Relaxed structures from a DFT study of an O vacancy near the interface of HfO2/SiO2 on Si0.75Ge0.25(001) strained to Si

They can include metastable forms and reference structures, such as a clean host or a free molecule. Learned potentials proposed many of the starting structures, and made any amorphous part.

A reaction's end (Ge22H6Hf33O129Si100), relaxed in r2SCAN:
290
Lattice="10.8885 0 0 0 10.8885 0 1.0626 -0.3853 38.1647" pbc="T T T"
O 2.835 2.772 0.083
O 8.303 8.141 0.127
Si 4.044 3.866 0.223
Si 9.471 9.274 0.199
Si 1.588 1.753 0.329
Si 1.992 7.062 0.296
Si 4.06 9.396 0.278
Si 7.199 6.985 0.399
Si 7.496 1.805 0.489
Si 9.135 3.576 0.485
Ge 2.82 0.062 1.542
Si 0.236 8.142 1.501
Si 8.509 0.055 1.637
Si 5.67 2.779 1.61
Si 3.066 5.512 1.64
Ge 5.58 8.186 1.625
Ge 8.296 5.394 1.732
Ge 0.059 2.76 1.763
Si 4.285 1.381 2.938
Ge 1.548 4.218 2.995
Si 9.798 6.795 2.962
Si 1.511 9.529 2.97
Ge 7.009 9.619 2.967
Si 6.908 4.099 3.135
Si 4.329 6.815 3.11
Si 9.759 1.301 3.175
Ge 8.389 8.164 4.347
Si 5.603 0.047 4.372
Ge 2.921 2.742 4.356
Si 8.338 2.721 4.427
Si 0.192 5.513 4.434
Si 2.902 8.208 4.369
Si 0.25 -0.037 4.47
Si 5.644 5.483 4.514
Si 1.578 1.376 5.807
Si 6.965 1.375 5.751
Si 4.248 4.114 5.778
Si 9.725 4.104 5.782
Si 7.03 6.839 5.833
Si 1.555 6.862 5.753
Si 9.728 9.527 5.768
Si 4.273 9.557 5.77
Ge 8.344 0.008 7.131
Ge 5.6 2.728 7.138
Si 2.954 0.051 7.17
Si 11.087 2.741 7.165
Ge 2.895 5.488 7.155
Si 8.402 5.479 7.178
Si 5.64 8.206 7.174
Ge 11.054 8.158 7.164
Si 9.721 1.372 8.523
Ge 6.984 4.123 8.541
Si 4.293 6.826 8.548
Ge 1.549 9.576 8.541
Si 4.283 1.387 8.585
Si 1.538 4.117 8.55
Si 9.718 6.811 8.602
Si 6.996 9.551 8.566
Si 11.018 0.009 9.915
Si 5.681 0.054 9.937
Ge 8.338 2.692 9.947
Si 2.942 2.806 9.907
Si 5.613 5.474 9.941
Si 8.345 8.192 9.942
Si 11.1 5.466 9.953
Ge 2.928 8.177 9.957
Si 1.541 1.406 11.129
Si 9.696 4.115 11.251
Si 6.964 6.835 11.28
Si 4.344 9.578 11.26
Si 6.983 1.356 11.428
Si 4.3 4.127 11.373
Si 1.547 6.818 11.37
Si 9.673 9.549 11.359
Ge 2.94 0.109 12.502
Ge 11.046 2.68 12.529
Ge 8.325 5.461 12.653
Si 2.992 5.552 12.742
Ge 5.64 8.207 12.713
Si 11.045 8.182 12.715
Si 8.308 -0.04 12.821
Si 5.657 2.768 12.8
Ge 1.542 4.095 13.885
Si 1.619 9.605 13.874
Si 9.748 1.34 14.035
Si 4.27 1.335 14.068
Si 9.652 6.834 14.093
Si 7 4.163 14.196
Si 4.279 6.934 14.225
Ge 6.979 9.469 14.359
Si 2.624 2.511 15.211
Si 10.891 5.232 15.234
Si 0.517 0.215 15.27
Si 8.716 2.974 15.323
Si 3.21 8.775 15.372
Si 5.02 10.422 15.407
Si 6.076 5.99 15.46
Si 7.984 7.599 15.607
O 1.548 1.398 15.745
O 9.825 4.098 15.819
H 0.773 5.863 16.327
O 3.103 3.31 16.542
O 8.217 2.162 16.656
O 11.101 10.293 16.666
H 5.277 -0.028 16.81
O 2.379 8.669 16.825
O 5.408 5.68 16.942
O 8.605 7.805 17.149
Si 1.159 9.396 17.65
O 6.558 3.601 17.968
Si 7.907 2.716 18.146
Si 2.663 3.402 18.095
O 1.138 3.997 18.238
Si 5.432 4.724 18.241
O 10.056 5.872 18.189
Si 9.663 7.433 18.342
O 11.032 8.3 18.28
O 2.741 1.93 18.75
O 9.292 3.424 18.651
O 3.92 4.279 18.678
Si 10.557 4.46 18.823
O 1.851 10.302 18.808
O 7.434 1.546 19.133
H 5.115 8.445 19.283
O 6.022 5.554 19.494
H 5.083 7.724 19.509
Si 2.062 0.786 19.664
O 8.942 7.69 19.802
O 0.59 1.363 20.062
O 6.705 10.102 20.147
Si 7.554 0.581 20.414
O 10.763 4.695 20.398
O 9.155 0.302 20.569
O 2.927 0.545 21.005
Si 6.41 5.153 21.013
Si 10.413 1.059 21.215
O 7.851 4.497 21.277
Si 9.18 7.971 21.387
Hf 6 8.786 21.427
O 5.289 4.12 21.604
O 6.38 6.632 21.704
O 10.359 8.934 21.722
O 7.102 1.232 21.812
O 3.277 5.742 21.823
Hf 9.742 4.463 22.008
O 10.046 2.418 22.093
O 4.171 8.216 22.115
O 7.842 8.557 22.211
O 2.848 3.123 22.312
O 9.321 6.571 22.253
O 1.565 7.682 22.292
Si 3.892 4.339 22.356
O 11.056 0.268 22.478
Si 3.021 7.159 22.548
O 5.402 10.264 22.71
Hf 3.143 1.009 22.927
O 11.31 4.819 23.318
Hf 0.692 9.213 23.265
O 2.578 9.941 23.438
Hf 7.579 6.624 23.514
Hf 6.578 0.832 23.684
O 4.895 1.932 23.728
O 1.598 1.795 23.892
O 3.841 4.567 24.013
O 6.476 4.983 23.985
Hf 10.44 1.516 24.122
O 8.869 4.848 24.124
O 8.416 1.956 24.179
O 3.338 7.166 24.219
O 5.883 7.585 24.242
Hf 1.846 3.807 24.342
Hf 4.45 9.166 24.265
O 11.472 7.806 24.805
Hf 10.432 6.018 24.907
O 10.637 10.57 24.882
O 8.736 7.44 24.961
O 6.223 10.125 25.035
O 3.716 0.315 25.208
Hf 7.508 3.582 25.177
Hf 5.041 5.891 25.157
O 11.001 3.051 25.416
O 1.377 5.456 25.646
O 6.574 1.648 25.695
Hf 4.537 2.172 25.866
O 2.716 2.99 26.065
O 5.588 3.983 26.095
Hf 2.16 7.297 26.169
O 3.713 8.753 26.174
O 6.706 6.24 26.491
O 3.761 6.002 26.676
O 8.6 9.749 26.682
O 9.788 5.974 26.779
Hf 6.815 -0.267 26.904
Hf 10.521 10.396 26.942
O 1.452 0.752 27
Hf 8.295 7.565 26.953
O 1.277 9.094 27.023
O 7.995 3.731 27.07
Hf 3.019 10.451 27.05
O 9.922 1.429 27.184
Hf 0.939 2.692 27.319
O 4.686 0.869 27.504
O 6.488 8.796 27.711
Hf 6.509 4.89 28.06
O 1.948 6.886 28.234
O 9.968 7.924 28.186
O 7.261 1.107 28.342
O 10.386 3.886 28.362
Hf 8.874 2.465 28.533
O 2.237 3.771 28.481
O 4.901 3.651 28.625
Hf 3.378 5.451 28.657
O 8.021 6.147 28.719
Hf 9.953 5.828 28.915
O 5.224 6.368 29.011
O 2.769 9.7 29.017
O 10.62 10.313 29.027
Hf 0.832 8.489 29.133
Hf 5.593 1.854 29.359
O 0.922 1.843 29.503
Hf 5.759 8.311 29.545
O 7.298 3.44 29.561
O 5.403 10.465 29.818
O 3.723 1.485 30.052
O 11.068 6.914 30.274
O 9.275 1.854 30.43
Hf 2.353 2.948 30.359
O 2.898 5.092 30.543
O 7.378 8.192 30.52
Hf 10.896 0.466 30.739
Hf 3.596 10.341 30.673
O 9.534 4.642 30.894
O 4.395 8.449 31.044
O 0.92 9.34 31.041
O 5.847 2.478 31.395
Hf 7.925 3.218 31.551
O 1.942 0.835 31.757
O 1.049 3.664 31.813
Si 10.571 4.481 32.113
Si 7.706 8.383 32.09
O 3.497 3.358 32.228
O 7.065 4.904 32.223
Hf 11.159 7.846 32.295
O 9.877 0.068 32.432
O 2.385 7.19 32.418
O 9.166 7.819 32.355
O 7.457 9.929 32.471
Hf 2.508 5.161 32.617
Si 4.828 2.578 32.669
O 7.803 1.682 32.786
O 11.227 5.791 32.78
O 6.492 7.567 32.901
O 3.204 9.816 32.856
O 4.256 1.095 33.044
Si 8.405 0.222 33.079
Si 2.743 0.455 33.146
O 4.715 5.921 33.093
Hf 4.047 7.93 33.114
O 9.745 3.566 33.211
Si 6.366 5.915 33.237
O 5.435 3.301 34.001
O 11.189 8.704 34.086
O 1.916 0.763 34.462
O 2.43 5.17 34.581
O 8.258 0.043 34.704
O 7.177 5.818 34.651
Si 9.967 3.416 34.872
O 3.409 7.584 34.972
O 11.496 2.868 35.207
O 8.776 2.488 35.413
O 9.628 4.896 35.413
O 9.25 7.452 35.392
O 3.478 2.526 35.479
Si 5.105 2.78 35.528
Si 10.749 8.121 35.516
Si 1.945 1.946 35.581
Si 8.479 6.043 35.608
Si 2.429 6.424 35.598
Si 7.795 1.219 35.71
O 6.182 1.545 35.663
O 11.811 6.957 35.879
O 5.439 3.776 36.78
O 10.807 9.197 36.766
O 1.848 1.26 37.045
O 2.836 5.853 37.07
O 7.863 5.971 37.11
O 8.113 0.757 37.216
H 5.773 9.584 37.236
H 10.697 3.626 37.332
O 4.005 7.914 37.97

A reaction's end (Ge22H6Hf33O129Si100), relaxed in r2SCAN:
290
Lattice="10.8885 0 0 0 10.8885 0 1.0626 -0.3853 38.1647" pbc="T T T"
O 2.805 2.722 0.083
O 8.268 8.097 0.133
Si 4.011 3.818 0.235
Si 9.437 9.228 0.212
Si 1.554 1.707 0.323
Si 1.951 7.009 0.295
Si 4.021 9.345 0.287
Si 7.164 6.939 0.403
Si 7.46 1.757 0.487
Si 9.095 3.525 0.491
Ge 2.773 0.009 1.544
Si 0.193 8.081 1.506
Si 8.461 0.001 1.639
Si 5.629 2.716 1.612
Si 3.016 5.455 1.641
Ge 5.537 8.127 1.629
Ge 8.249 5.34 1.737
Ge 10.906 2.699 1.763
Si 4.239 1.321 2.942
Ge 1.502 4.157 2.997
Si 9.752 6.736 2.967
Si 1.465 9.468 2.971
Ge 6.964 9.56 2.971
Si 6.861 4.036 3.135
Si 4.278 6.754 3.109
Si 9.712 1.241 3.176
Si 5.551 -0.02 4.375
Ge 2.87 2.677 4.358
Si 8.285 2.654 4.429
Si 0.14 5.445 4.436
Si 2.85 8.141 4.371
Ge 8.338 8.1 4.351
Si 5.584 5.411 4.509
Si 0.195 10.782 4.47
Si 1.523 1.307 5.802
Si 6.913 1.304 5.755
Si 4.193 4.044 5.785
Si 9.67 4.034 5.781
Si 1.501 6.792 5.756
Si 6.968 6.765 5.821
Si 4.221 9.486 5.77
Si 9.675 9.458 5.776
Ge 8.284 -0.067 7.141
Ge 5.542 2.65 7.143
Si 2.894 -0.025 7.163
Si 11.026 2.663 7.16
Ge 2.835 5.414 7.161
Si 8.331 5.402 7.166
Si 5.582 8.123 7.168
Ge 10.994 8.078 7.171
Si 9.664 1.299 8.53
Si 1.468 4.037 8.546
Ge 6.928 4.044 8.543
Ge 1.492 9.502 8.537
Si 4.222 1.3 8.581
Si 9.633 6.731 8.593
Si 4.235 6.751 8.552
Si 6.937 9.456 8.563
Si 5.612 -0.055 9.925
Si 10.955 -0.078 9.915
Si 2.867 2.713 9.894
Si 5.557 5.394 9.94
Si 10.995 5.372 9.933
Ge 8.281 2.617 9.959
Ge 2.867 8.105 9.959
Si 8.279 8.106 9.959
Si 1.471 1.315 11.132
Si 4.23 4.033 11.338
Si 9.622 4.037 11.292
Si 6.897 6.746 11.303
Si 1.421 6.752 11.309
Si 4.288 9.489 11.285
Si 6.932 1.231 11.398
Si 9.614 9.468 11.372
Ge 2.866 0.021 12.512
Ge 10.967 2.563 12.548
Si 2.834 5.451 12.622
Si 5.579 2.618 12.727
Ge 8.247 5.385 12.71
Si 10.978 8.104 12.735
Ge 5.575 8.105 12.754
Si 8.255 10.757 12.843
Ge 1.48 3.995 13.853
Si 1.562 9.524 13.911
Si 4.218 1.241 14.063
Si 9.71 1.217 14.098
Si 6.919 3.942 14.129
Si 4.04 6.813 14.106
Si 9.595 6.776 14.148
Ge 6.968 9.367 14.404
H 6.72 6.659 14.884
Si 2.612 2.477 15.21
Si 10.855 5.152 15.203
Si 5.686 5.632 15.213
Si 8.672 2.88 15.34
Si 0.529 0.14 15.357
Si 3.206 8.694 15.352
Si 4.998 10.332 15.392
O 1.529 1.378 15.752
O 9.756 4.044 15.782
Si 8.301 7.833 15.876
H 0.766 5.75 16.292
O 3.088 3.314 16.522
O 8.201 2.141 16.72
H 7.374 7.001 16.665
H 5.187 -0.12 16.807
O 5.381 5.634 16.828
O 11.264 10.257 16.799
O 2.506 8.613 16.863
O 9.264 8.302 17.148
Si 1.393 9.411 17.757
O 6.548 3.641 17.982
Si 2.673 3.479 18.08
Si 7.913 2.787 18.177
O 1.143 4.056 18.219
Si 5.434 4.79 18.202
O 10.152 6.016 18.183
Si 9.967 7.611 18.438
O 9.288 3.564 18.614
O 3.913 4.387 18.638
O 11.405 8.338 18.6
O 2.807 2.05 18.803
Si 10.578 4.568 18.803
O 2.158 10.384 18.8
O 7.478 1.648 19.216
O 6.04 5.651 19.431
Si 2.193 0.855 19.686
O 9.083 7.801 19.817
O 0.667 1.317 20.036
O 6.739 10.141 20.146
Si 7.61 0.611 20.435
O 10.785 4.771 20.383
O 9.213 0.32 20.556
O 3.036 0.639 21.041
Si 6.437 5.241 20.951
Si 10.478 1.079 21.194
O 7.877 4.577 21.234
Si 9.24 8.038 21.415
Hf 6.047 8.86 21.464
O 5.318 4.212 21.56
O 6.426 6.708 21.668
O 3.284 5.801 21.814
O 10.388 9.015 21.799
O 7.181 1.226 21.855
O 10.092 2.455 22.045
Hf 9.764 4.503 21.986
O 4.201 8.27 22.039
O 7.89 8.611 22.227
O 2.901 3.182 22.324
Si 3.931 4.411 22.339
O 9.368 6.62 22.252
O 1.596 7.752 22.298
O 11.13 0.331 22.479
Si 3.056 7.23 22.521
O 5.441 10.317 22.744
Hf 3.209 1.076 22.959
O 11.335 4.848 23.305
Hf 0.748 9.28 23.296
Hf 7.616 6.667 23.493
O 2.644 9.997 23.45
Hf 6.632 0.874 23.724
O 4.959 1.994 23.758
O 1.645 1.854 23.899
O 3.884 4.645 23.996
O 6.51 5.036 23.973
Hf 10.486 1.579 24.099
O 8.9 4.893 24.107
O 8.461 2.021 24.18
O 3.383 7.246 24.199
O 5.919 7.642 24.21
Hf 1.896 3.865 24.332
Hf 4.484 9.224 24.288
O 11.504 7.859 24.818
O 10.675 -0.248 24.881
Hf 10.466 6.064 24.89
O 8.766 7.478 24.951
Hf 5.079 5.951 25.141
O 6.265 10.166 25.062
O 3.765 0.367 25.228
Hf 7.548 3.638 25.172
O 11.04 3.102 25.411
O 1.417 5.51 25.626
O 6.629 1.692 25.724
Hf 4.586 2.223 25.901
O 2.762 3.042 26.055
O 5.629 4.038 26.082
Hf 2.194 7.343 26.167
O 3.753 8.799 26.191
O 6.737 6.287 26.482
O 3.794 6.046 26.662
O 8.644 9.785 26.686
O 9.824 6.011 26.764
Hf 6.859 -0.234 26.93
Hf 8.332 7.6 26.946
Hf 10.56 10.447 26.939
O 1.494 0.798 26.999
O 1.312 9.139 27.027
O 8.031 3.773 27.07
Hf 3.056 10.494 27.07
O 9.959 1.476 27.191
Hf 0.966 2.734 27.305
O 4.732 0.898 27.522
O 6.532 8.825 27.721
Hf 6.538 4.924 28.045
O 1.978 6.921 28.228
O 9.999 7.949 28.189
O 7.304 1.139 28.363
O 10.422 3.927 28.361
Hf 8.908 2.51 28.54
O 2.268 3.797 28.472
O 4.933 3.664 28.588
Hf 3.401 5.479 28.643
O 8.049 6.178 28.705
Hf 9.98 5.863 28.911
O 5.246 6.389 29.003
O 2.794 9.735 29.03
O 10.647 10.345 29.021
Hf 0.856 8.52 29.137
Hf 5.626 1.888 29.362
O 0.941 1.873 29.499
Hf 5.781 8.328 29.544
O 7.317 3.473 29.562
O 5.438 10.487 29.82
O 3.752 1.514 30.049
O 11.097 6.937 30.273
O 9.3 1.89 30.435
Hf 2.373 2.97 30.35
O 2.93 5.113 30.53
O 7.391 8.183 30.524
Hf 10.915 0.493 30.738
Hf 3.639 10.37 30.68
O 9.545 4.672 30.891
O 4.421 8.471 31.048
O 0.917 9.363 31.046
O 5.86 2.511 31.397
Hf 7.941 3.243 31.553
O 1.959 0.856 31.747
O 1.062 3.693 31.797
Si 10.582 4.503 32.109
Si 7.714 8.392 32.093
O 3.504 3.376 32.224
O 7.075 4.927 32.22
Hf 11.166 7.868 32.299
O 9.888 0.087 32.424
O 2.394 7.214 32.413
O 9.174 7.831 32.36
O 7.467 9.944 32.447
Hf 2.518 5.183 32.602
Si 4.835 2.599 32.668
O 7.81 1.696 32.776
O 11.236 5.811 32.78
O 6.502 7.585 32.914
O 3.216 9.833 32.855
O 4.266 1.111 33.03
Si 8.412 0.235 33.063
Si 2.751 0.471 33.138
O 4.72 5.938 33.081
Hf 4.052 7.946 33.119
O 9.756 3.577 33.201
Si 6.369 5.931 33.234
O 5.429 3.314 34.009
O 11.182 8.71 34.097
O 1.912 0.767 34.447
O 2.438 5.166 34.562
O 8.257 0.041 34.684
O 7.168 5.817 34.651
Si 9.965 3.413 34.866
O 3.41 7.576 34.974
O 11.492 2.868 35.204
O 8.774 2.48 35.4
O 9.621 4.889 35.412
O 9.241 7.44 35.396
O 3.471 2.515 35.479
Si 5.097 2.772 35.529
Si 10.74 8.108 35.521
O 6.178 1.538 35.645
Si 1.937 1.94 35.577
Si 8.47 6.032 35.61
Si 2.427 6.412 35.59
Si 7.79 1.212 35.695
O 11.808 6.944 35.865
O 5.421 3.746 36.798
O 10.788 9.165 36.785
O 1.826 1.236 37.031
O 2.814 5.816 37.057
O 7.844 5.939 37.105
O 8.099 0.734 37.197
H 5.736 9.533 37.245
H 10.653 3.573 37.336
O 3.963 7.866 37.98

A reaction's end (Ge22H6Hf33O129Si100), relaxed in r2SCAN:
290
Lattice="10.8885 0 0 0 10.8885 0 1.0626 -0.3853 38.1647" pbc="T T T"
O 2.833 2.78 0.082
O 8.3 8.15 0.126
Si 4.043 3.873 0.223
Si 9.47 9.281 0.199
Si 1.587 1.76 0.33
Si 1.991 7.068 0.296
Si 4.059 9.402 0.277
Si 7.197 6.992 0.399
Si 7.496 1.812 0.489
Si 9.134 3.583 0.484
Ge 2.819 0.07 1.542
Si 0.235 8.149 1.501
Si 8.509 0.063 1.637
Si 5.67 2.786 1.609
Si 3.065 5.519 1.64
Ge 5.579 8.193 1.625
Ge 8.296 5.402 1.731
Ge 0.059 2.768 1.763
Si 4.284 1.389 2.938
Ge 1.547 4.226 2.995
Si 9.796 6.803 2.962
Si 1.509 9.537 2.969
Ge 7.008 9.627 2.967
Si 6.907 4.107 3.133
Si 4.327 6.823 3.11
Si 9.757 1.309 3.175
Ge 8.388 8.172 4.347
Si 5.602 0.056 4.372
Si 8.336 2.73 4.426
Ge 2.92 2.751 4.356
Si 0.191 5.522 4.433
Si 2.901 8.216 4.369
Si 0.249 -0.028 4.469
Si 5.644 5.491 4.514
Si 6.963 1.385 5.75
Si 1.576 1.385 5.806
Si 4.248 4.123 5.778
Si 9.723 4.113 5.781
Si 7.029 6.848 5.832
Si 1.553 6.871 5.753
Si 9.727 9.536 5.767
Si 4.272 9.567 5.77
Ge 8.343 0.019 7.129
Ge 5.598 2.736 7.139
Si 2.953 0.061 7.17
Si 11.085 2.751 7.163
Ge 2.895 5.499 7.153
Si 8.401 5.488 7.177
Si 5.639 8.216 7.172
Ge 11.054 8.168 7.165
Si 9.72 1.382 8.522
Si 1.537 4.128 8.546
Ge 6.983 4.134 8.54
Si 4.291 6.838 8.547
Ge 1.547 9.587 8.542
Si 4.279 1.397 8.587
Si 9.716 6.822 8.601
Si 6.994 9.564 8.562
Si 11.016 0.02 9.916
Si 5.678 0.062 9.937
Ge 8.338 2.702 9.946
Si 2.937 2.818 9.906
Si 5.612 5.486 9.938
Si 11.1 5.477 9.949
Si 8.343 8.207 9.938
Ge 2.927 8.189 9.96
Si 1.537 1.417 11.132
Si 9.7 4.124 11.247
Si 6.962 6.851 11.274
Si 4.345 9.587 11.266
Si 6.981 1.367 11.425
Si 4.298 4.14 11.368
Si 1.543 6.83 11.369
Si 9.669 9.56 11.36
Ge 2.94 0.124 12.502
Ge 11.042 2.689 12.537
Ge 8.332 5.48 12.635
Si 2.99 5.566 12.737
Ge 5.641 8.213 12.722
Si 11.039 8.193 12.718
Si 8.303 -0.029 12.821
Si 5.654 2.782 12.794
Ge 1.548 4.106 13.882
Si 1.613 9.621 13.87
Si 9.736 1.351 14.044
Si 4.269 1.352 14.069
Si 9.641 6.845 14.095
Si 7 4.193 14.167
Si 4.267 6.945 14.232
Ge 6.975 9.488 14.364
Si 2.625 2.526 15.218
Si 10.895 5.242 15.224
Si 0.513 0.229 15.271
Si 8.697 2.997 15.313
Si 3.204 8.791 15.366
Si 5.014 10.438 15.408
Si 6.057 5.99 15.46
Si 7.977 7.623 15.617
O 1.546 1.411 15.74
O 9.839 4.092 15.806
H 0.766 5.872 16.325
O 8.139 2.233 16.648
O 3.095 3.313 16.559
O 11.105 10.309 16.669
H 5.271 -0.013 16.811
O 2.372 8.673 16.816
O 5.395 5.587 16.923
H 8.236 5.189 16.96
O 8.638 7.833 17.146
H 7.735 5.429 17.446
Si 1.167 9.411 17.648
Si 2.625 3.406 18.104
O 6.416 3.474 18.121
Si 7.849 2.702 18.169
O 1.087 3.961 18.221
O 10.117 5.903 18.227
Si 5.37 4.697 18.27
O 11.041 8.333 18.302
Si 9.682 7.456 18.352
O 9.226 3.457 18.654
O 3.842 4.323 18.706
O 2.73 1.942 18.769
Si 10.528 4.452 18.83
O 1.873 10.31 18.8
O 7.5 1.447 19.102
O 6.004 5.569 19.48
Si 2.058 0.785 19.668
O 8.947 7.697 19.81
O 0.571 1.334 20.058
O 6.695 10.036 20.145
Si 7.558 0.515 20.408
O 10.755 4.649 20.407
O 9.154 0.233 20.612
O 2.918 0.544 21.012
Si 6.405 5.154 20.993
Si 10.408 1.024 21.223
O 7.843 4.486 21.263
Si 9.189 7.958 21.397
Hf 6.014 8.766 21.472
O 5.286 4.123 21.594
O 6.397 6.624 21.702
O 10.368 8.917 21.739
O 7.085 1.188 21.792
O 3.259 5.725 21.825
Hf 9.727 4.433 22.011
O 4.162 8.195 22.041
O 10.033 2.386 22.094
O 9.324 6.548 22.25
O 7.861 8.545 22.241
O 2.851 3.111 22.318
O 1.562 7.669 22.3
Si 3.891 4.331 22.352
O 11.077 0.254 22.486
Si 3.023 7.154 22.529
O 5.405 10.243 22.728
Hf 3.14 1.002 22.927
O 11.301 4.795 23.318
Hf 0.701 9.201 23.274
O 2.594 9.924 23.439
Hf 7.588 6.609 23.516
Hf 6.583 0.823 23.682
O 4.898 1.918 23.727
O 1.599 1.786 23.9
O 3.844 4.561 24.011
O 6.474 4.974 23.984
Hf 10.442 1.506 24.124
O 8.866 4.838 24.129
O 8.413 1.947 24.173
O 3.352 7.174 24.204
O 5.884 7.585 24.218
Hf 1.849 3.799 24.34
Hf 4.445 9.166 24.285
O 11.474 7.797 24.814
Hf 10.436 6.006 24.905
O 10.639 10.564 24.887
O 8.743 7.431 24.96
O 6.224 10.123 25.044
Hf 5.041 5.889 25.148
O 3.716 0.303 25.216
Hf 7.505 3.574 25.178
O 11.002 3.042 25.419
O 1.384 5.449 25.639
O 6.576 1.644 25.696
Hf 4.539 2.166 25.866
O 2.718 2.983 26.065
O 5.587 3.979 26.095
Hf 2.162 7.29 26.171
O 3.717 8.745 26.187
O 6.705 6.241 26.483
O 3.764 5.996 26.671
O 8.603 9.744 26.683
O 9.795 5.968 26.779
Hf 6.82 -0.27 26.91
Hf 10.523 10.391 26.947
O 1.454 0.747 27.005
Hf 8.299 7.561 26.951
O 1.281 9.091 27.026
O 7.996 3.729 27.069
Hf 3.02 10.447 27.061
O 9.922 1.423 27.188
Hf 0.94 2.687 27.321
O 4.688 0.87 27.508
O 6.491 8.793 27.713
Hf 6.51 4.89 28.055
O 1.948 6.879 28.232
O 9.973 7.922 28.183
O 7.262 1.107 28.345
O 10.389 3.884 28.363
Hf 8.876 2.464 28.535
O 2.239 3.766 28.481
O 4.902 3.652 28.625
Hf 3.382 5.445 28.657
O 8.023 6.146 28.712
Hf 9.956 5.825 28.915
O 5.225 6.367 29.008
O 2.77 9.695 29.024
O 10.621 10.309 29.031
Hf 0.835 8.485 29.136
Hf 5.594 1.856 29.36
O 0.923 1.84 29.504
Hf 5.761 8.308 29.546
O 7.299 3.441 29.561
O 5.405 10.464 29.817
O 3.725 1.484 30.053
O 11.069 6.911 30.274
O 9.275 1.853 30.432
Hf 2.353 2.945 30.36
O 2.899 5.09 30.541
O 7.38 8.189 30.521
Hf 10.896 0.464 30.742
Hf 3.602 10.34 30.677
O 9.535 4.643 30.892
O 4.399 8.448 31.046
O 0.918 9.337 31.044
O 5.847 2.48 31.395
Hf 7.925 3.219 31.551
O 1.943 0.835 31.758
O 1.049 3.663 31.812
Si 10.571 4.481 32.112
Si 7.707 8.382 32.092
O 3.497 3.357 32.228
O 7.066 4.905 32.223
Hf 11.159 7.845 32.299
O 9.877 0.069 32.435
O 2.386 7.19 32.418
O 9.166 7.818 32.357
O 7.458 9.928 32.471
Hf 2.508 5.161 32.618
Si 4.828 2.578 32.67
O 7.801 1.682 32.786
O 11.228 5.79 32.78
O 6.493 7.567 32.903
O 3.206 9.816 32.858
O 4.257 1.095 33.043
Si 8.404 0.223 33.08
Si 2.743 0.455 33.147
O 4.716 5.92 33.093
Hf 4.048 7.929 33.116
O 9.744 3.566 33.209
Si 6.366 5.914 33.238
O 5.435 3.302 34.001
O 11.19 8.705 34.086
O 1.917 0.764 34.463
O 2.43 5.171 34.581
O 8.255 0.044 34.705
O 7.177 5.818 34.652
Si 9.966 3.417 34.872
O 3.409 7.585 34.973
O 11.495 2.869 35.205
O 8.775 2.49 35.412
O 9.627 4.898 35.412
O 9.25 7.454 35.391
O 3.477 2.529 35.478
Si 5.104 2.783 35.529
Si 10.749 8.123 35.517
Si 1.945 1.949 35.581
Si 8.479 6.045 35.609
Si 2.429 6.426 35.599
Si 7.793 1.222 35.711
O 6.181 1.548 35.664
O 11.81 6.959 35.879
O 5.438 3.781 36.778
O 10.807 9.201 36.765
O 1.847 1.264 37.046
O 2.836 5.857 37.071
O 7.864 5.975 37.111
O 8.113 0.762 37.217
H 5.771 9.59 37.234
H 10.697 3.633 37.331
O 4.004 7.92 37.969
